Calculations on KEu(SO4)2·H2O (P21/c) with r²SCAN yield an elastic stiffness C44 of 27.7 GPa, an elastic stiffness C55 of 25.4 GPa, an elastic stiffness C66 of 15.3 GPa, an elastic stiffness C15 of 3.1 GPa, an elastic stiffness C25 of -3.0 GPa and an elastic stiffness C35 of 9.4 GPa.
Calculations on ErRuGe (Pnma) with r²SCAN yield an elastic stiffness C44 of 56.2 GPa, an elastic stiffness C55 of 46.0 GPa and an elastic stiffness C66 of 67.7 GPa.
With r²SCAN, we obtain for CaZn11Ge (C2/m) an elastic stiffness C46 of -4.1 GPa.
Calculations on lithium orthotantalate (Pmn21) with r²SCAN yield an elastic stiffness C11 of 123 GPa, an elastic stiffness C12 of 49.7 GPa, an elastic stiffness C13 of 51.5 GPa, an elastic stiffness C22 of 116 GPa, an elastic stiffness C23 of 50.1 GPa and an elastic stiffness C33 of 63.8 GPa.
With r2SCAN+rVV10, we obtain for C6H17GeN3S3 (P-1) an elastic stiffness C11 of 29.8 GPa, an elastic stiffness C12 of 15.7 GPa, an elastic stiffness C13 of 13.5 GPa, an elastic stiffness C22 of 22.9 GPa, an elastic stiffness C23 of 14.1 GPa and an elastic stiffness C33 of 31.9 GPa.
Calculations on NH4Li(H2PO4)2 (P21/c) with r2SCAN+rVV10 yield an elastic stiffness C44 of 18.4 GPa, an elastic stiffness C55 of 9.4 GPa, an elastic stiffness C66 of 18.1 GPa, an elastic stiffness C15 of 8.3 GPa, an elastic stiffness C25 of -5.1 GPa and an elastic stiffness C35 of -5.1 GPa.
Calculations on CaNiCu (Cm) with r²SCAN yield an elastic stiffness C11 of 119 GPa, an elastic stiffness C12 of 49.8 GPa, an elastic stiffness C13 of 35.0 GPa, an elastic stiffness C22 of 145 GPa, an elastic stiffness C23 of 76.1 GPa and an elastic stiffness C33 of 130 GPa.
Calculations on Mn4Ir7Ge6 (Im-3m) with r²SCAN yield an elastic stiffness C11 of 339 GPa, an elastic stiffness C12 of 121 GPa and an elastic stiffness C44 of 73.2 GPa.